{"compound": "InSb3S2Te4", "space_group": "Pm", "system": "-2% biaxial strain in the (001) plane", "method": "SevenNet-0+D3(BJ) (machine-learned potential)", "average volume per atom [Å³ per atom]": 28.2}
{"compound": "Hf₂MoPt", "space_group": "P4/mmm", "method": "HSE06 hybrid DFT", "average volume per atom [Å³ per atom]": 18.1}
{"compound": "LuIrAl", "space_group": "P-62m", "method": "HSEsol", "calculated energy band gap [eV]": 0.00}
{"compound": "V₄C₂SnPb", "space_group": "P6̄m2", "method": "HSE06 hybrid DFT", "minimum optical phonon frequency ω_min at the Γ point (imaginary modes negative) [cm-1]": 58.42}